Computed values

Cd substituting for Tl (site 1 of 2) in FrTl3I4 (space group Cmmm) (1 in 12) was studied in vdW-DF2 (remark: doubtful: it includes the strain energy of another functional's geometry), where its energy of substitution equals 1.30 eV.

A (100) slab of tetragonal Mo2RuNi (space group I4/mmm) (7.6-Å-thick slab) was studied in HSE06 (remark: doubtful: it includes the strain energy of another functional's geometry), where its γ_surf equals 3.13 J/m^2.

A (110) slab of half-Heusler NiMnSb (space group F-43m) (8.2-Å-thick slab) was studied in LDA, where its magnetic moment per atom equals 1.32 μB/atom.

A neutral Co-on-Si antisite defect (Co_{Si}) in tetragonal Sr2RhCoSi2 (space group P-4m2) (relative to the pure elements, supercell of 24 atoms) was studied in r²SCAN, where its E_form equals 3.02 eV.